hydroxylated α-cristobalite SiO2(101) (single silanols, 4.9 OH/nm²), reaction O-H* + AlBr3 → O-AlBr2* + HBr (first ligand exchange), cell area 1.63 nm² by r2SCAN+rVV10 => final length of the Al-O bond formed in the reaction 1.71 Å